Cs6RbS (space group C2/c) was studied in r²SCAN, where its K0 equals 2 GPa.